crystal  theory  RPA relative energy of the chalcopyrite phase [meV atom⁻¹]  magnitude of the RPA energy difference from the chalcopyrite phase [meV atom⁻¹]
O3-ScNaO2  the RPA on a second structure type (on r2SCAN's orbitals)  234  234